Simulation summary

Within DFT (PBEsol), W2Mo2Ge3Si5 [#6] (uniaxial strain ε = +2% along [010]) is found to have a longest W bond length in the first coordination shell of 2.703 Å and a mean strain normal to the load axis of -0.271 %.